Computed values

Calculations on Te$_{2}$O$_{3}$F$_{2}$ (001) [P-1, No. 2] (outermost layer F, subsurface OF, from the bulk band edges) with r²SCAN+rVV10 yield a CBM depth below vacuum of 3.63 eV. Calculations on Ba$_{2}$GdCl$_{7}$ (010) [P2$_{1}$/c, No. 14] (outermost layer Ba, subsurface Cl and Cl, from the bulk band edges) with hybrid DFT (HSE06) yield a CBM depth below vacuum of 1.12 eV. Calculations on Ni on Hf's site in HfO2 [Pca21] with r²SCAN with HSE06 band edges yield a (2+/+) charge transition level above the VBM of 0.87 eV, a (2+/+) charge transition level below the CBM of 5.21 eV, a (+/0) charge transition level above the VBM of 0.95 eV, a (+/0) charge transition level below the CBM of 5.14 eV, a (0/-) charge transition level above the VBM of 1.37 eV and a (0/-) charge transition level below the CBM of 4.72 eV. With hybrid DFT (HSE06), we obtain for interstitial O in HfSiO$_{4}$ [I4$_{1}$/amd, No. 141] (remark: further charges may be stable) a (+/0) charge transition level above the VBM of 1.02 eV, a (+/0) charge transition level below the CBM of 6.21 eV, a (0/2-) charge transition level above the VBM of 3.22 eV and a (0/2-) charge transition level below the CBM of 4.02 eV. With DFT (r2SCAN), we obtain for ScCoSi (001) [Pnma, No. 62] (outermost layer Sc, subsurface Si) a direction-averaged surface stress (tensile positive) of 0.9 N/m. With r²SCAN with HSE06 band edges, we obtain for Mg on the Ga site in BaGa$_{2}$Ge$_{2}$O$_{8}$ [P2$_{1}$/c, No. 14] (site 4e at 0.43 0.08 0.73) (remark: further charges may be stable) a no. of unpaired electrons for defect charge 0 of 1 and a no. of unpaired electrons for defect charge -1 of 0.00. Calculations on Al on the Mg site in SrMgB$_{2}$O$_{5}$ [P2$_{1}$/c, No. 14] with hybrid DFT (HSE06) yield a (+/-) charge transition level above the VBM of 5.40 eV and a (+/-) charge transition level below the CBM of 1.22 eV. With DFT (r2SCAN), we obtain for the (111) surface of YbAg [Pm-3m] (ending in half a plane of Ag over Yb) a direction-averaged surface stress (tensile positive) of 0.9 N/m.